{"compound": "Hf1 S1 Se1", "space_group": "C2/m", "method": "PBE+D3(BJ)", "hole effective mass (harmonic mean over directions) [mₑ]": 0.277}
{"compound": "Ge1 O6 Ti2", "space_group": "C2", "method": "PBE", "remark": "doubtful", "hole effective mass (harmonic mean over directions) [mₑ]": 2.745}
{"compound": "ordered Cd₀.₈Zn₀.₂S₀.₆Se₀.₄", "space_group": "R3m", "method": "mBJ", "hole effective mass (harmonic mean over directions) [mₑ]": 0.584}
{"compound": "As1 Cl2 Cs1 Sr2", "space_group": "P6̄m2", "method": "PW91", "hole effective mass (harmonic mean over directions) [mₑ]": 0.740, "G_VRH [GPa]": 11.05, "Hill-averaged Young's modulus [GPa]": 28.60, "single-crystal elastic constant C11 [GPa]": 41.44, "single-crystal elastic constant C12 [GPa]": 19.79}
{"compound": "S1 Se3 Te2 Zn6", "space_group": "P3m1", "system": "at 1.5 GPa", "method": "optB88-vdW", "hole effective mass (harmonic mean over directions) [mₑ]": 0.236}
{"compound": "C6 Ge1 Si5", "space_group": "P3m1", "system": "in the unit cell of SnSi₅C₆", "method": "PBEsol", "hole effective mass (harmonic mean over directions) [mₑ]": 0.583}
{"compound": "ordered Ba₀.₅Ca₀.₅FBr", "space_group": "R3m", "method": "PBE+D3", "hole effective mass (harmonic mean over directions) [mₑ]": 1.792}
{"compound": "Pb2HgS3", "space_group": "P-3m1", "method": "LDA", "remark": "doubtful: the gap is so narrow that the bands may be inverted", "hole effective mass (harmonic mean over directions) [mₑ]": 0.257}